Computed values

V2ZrCrN4 [Pmmm] by DFT (PBEsol) (remark: doubtful) → DOS near EF (about ±0.4 eV) 0.655 states/eV per atom, spin polarization near EF -19.81 %, shear modulus (VRH average) 144.4 GPa, VRH Young's modulus 367.6 GPa, maximum zone-centre vibrational frequency of the computational cell 641.2 cm⁻¹, maximum local spin moment 1.792 μB